crystal, space group, system, theory, remark, result
HfO2, Pca21, "Be migration by the interstitial mechanism, polar orthorhombic, charge +2", DFT (r2SCAN), -, migration energy along [0 0 1] 0.85 eV; upper bound to the energy barrier for 2D migration in the (0 1 0) plane 1.23 eV; upper-bound migration barrier for 3D percolation 2.81 eV
zircon-type hafnium silicate, I41/amd, "Co diffusing interstitially, net charge 0, unpaired electrons: 1", hybrid DFT (HSE06), -, migration energy along [0 0 1] 0.54 eV
ZnO, P63mc, "Mn migration by the interstitial mechanism, wurtzite, charge +2, unpaired electrons: 5", hybrid DFT (HSE06), -, migration barrier in all three dimensions 0.66 eV
Ag2CdGeS4, Pmn21, "Ag migration by the interstitial mechanism, charge: 1, path: the easiest", r²SCAN on a learned potential's paths, -, migration energy barrier 0.24 eV
weberite-type La3TaO7, -, "La vacancy migration, ion charge: 3, path: the easiest", HSE06 on a learned potential's paths, -, migration energy barrier 1.71 eV
garnet YAG, Ia-3d, "N diffusing interstitially, triply positive", hybrid DFT (HSE06), -, migration barrier in all three dimensions 1.31 eV
tetragonal tin monoxide, -, "vacancy-assisted diffusion of substitutional N on O sites, singly positive", RPA+ on r²SCAN's orbitals, this method missed its lab check, (0 0 1) in-plane migration barrier 1.11 eV
Sc2O3, -, "Ni migration by the interstitial mechanism, bixbyite, charge +2, unpaired electrons: 2", DFT (r2SCAN), this method missed its lab check, migration energy for three-dimensional diffusion 1.83 eV
hexagonal lanthanum oxide, -, "H diffusing interstitially, singly positive", hybrid DFT (HSE06), this method missed its lab check, (0 0 1) in-plane migration barrier 0.51 eV
In2O3, -, "O migration by the vacancy mechanism, bixbyite, charge +2", RPA+ on HSE06's orbitals, not checked against measurements, migration barrier for the second-shortest hop (2.83 Å) 1.21 eV
cubic lanthanum aluminate, Pm-3m, "O vacancy migration, ion charge: -2, path: the easiest", HSE06 on a learned potential's paths, -, migration energy barrier 0.56 eV
aluminum nitride (AlN), -, "Be diffusing interstitially, doubly positive", DFT (r2SCAN), "The lowest form's or the saddle's largest moves, in the smaller cell and then in HSE06, add up to over 0.8 Å, so HSE06's value is less sure; this method missed its lab check", (0 0 1) in-plane migration barrier 0.94 eV
zinc orthostannate (Zn2SnO4), P4122, "Zn vacancy migration, ion charge: 2, path: the easiest", r²SCAN on a learned potential's paths, -, migration energy barrier 0.27 eV
Ni, Fm-3m, "O migration by the interstitial mechanism, fcc", DFT (r2SCAN), -, migration barrier in all three dimensions 0.70 eV
ZnSe, F-43m, "Mn migration by the interstitial mechanism, zinc-blende, charge +1, unpaired electrons: 4", hybrid DFT (HSE06), -, migration barrier in all three dimensions 0.42 eV
BeO, P63mc, "Pd migration by the interstitial mechanism, wurtzite, charge 0", DFT (r2SCAN), -, energy barrier for migration within the (0 0 1) plane 0.60 eV; upper-bound migration barrier for 3D percolation 1.17 eV
zinc blende ZnS, -, "Ni diffusing interstitially, net charge 0", DFT (r2SCAN), this method missed its lab check, migration energy for three-dimensional diffusion 0.69 eV
MgO, Fm-3m, "S migration by the interstitial mechanism, rock-salt, charge 0", DFT (r2SCAN), -, migration barrier in all three dimensions 1.05 eV
chalcopyrite silver aluminum telluride, -, "Ag vacancy migration, ion charge: 1, path: the easiest", r²SCAN+rVV10 on a learned potential's paths, -, migration energy barrier 0.50 eV
cubic yttrium oxide, -, "Y vacancy migration, ion charge: 3, path: the easiest", HSE06 on a learned potential's paths, -, migration energy barrier 2.44 eV
α-quartz germanium dioxide, P3121, "vacancy-assisted diffusion of substitutional C on O sites, net charge 0, unpaired electrons: 2", DFT (r2SCAN), -, migration barrier in all three dimensions 2.63 eV; highest TS energy among impurity hops 2.40 eV
lithium tantalum niobium oxide (Li8TaNb7O24), R3, "Li vacancy migration, ion charge: 1, path: the easiest", HSE06 on a learned potential's paths, -, migration energy barrier 1.19 eV
wurtzite-stannite Cu2HgSiS4, -, "Cu diffusing interstitially, ion charge: 1, path: the easiest", r²SCAN on a learned potential's paths, -, migration energy barrier 0.31 eV
3C-silicon carbide, -, "Sn diffusing interstitially, doubly positive", DFT (r2SCAN), "The final single points moved r2SCAN's barrier by +0.29 eV, so it depends on the k-points, or on which electronic state a run finds; In r2SCAN another form that isn't compact lies up to 0.3 eV below the one that the barrier counts from; At the lowest form or the saddle a carrier is only weakly bound, and spreads over much of the supercell; At the highest saddle the closed shell isn't the lowest electronic state; this method missed its lab check", migration energy for three-dimensional diffusion 3.94 eV